First-principles data

Compound  Symmetry  System  Method  Formation enthalpy [eV]
orthorhombic NaO4Cl  -  v_Na^× center, supercell size: 36 atoms, reference: pure elements  PBEsol  5.51
TiMoC2  R-3m, #166  v_C^× center, supercell size: 28 atoms, reference: pure elements  PBE  -0.36